KBaAs (F-43m), in the KBaSb lattice; PET-MAD-S 1.6+D3(BJ) (machine-learned potential); bulk elastic modulus 13 GPa
V3GaC (Pm-3m), in the Ti3GaC lattice; DFT (r2SCAN); bulk elastic modulus 85 GPa
Sr2Ag2CuO2Se2 (I4/mmm); MACE-MPA-0 (machine-learned potential); bulk elastic modulus 60 GPa
BiAsSe2Te (R-3m); PET-OMat-S+D3(BJ) (machine-learned potential); bulk elastic modulus 36 GPa